Crystal & System & Method & net Hirshfeld charge on the Hf atom [e] & Hirshfeld ρ_s(Hf) \\
\hline
gaseous Hf(CF3)(NMe2)3⁺ & doublet, rearranged, cation of: tris(dimethylamido)(trifluoromethyl)hafnium & ωB97X-D3(BJ) & 0.74 & -0.01 \\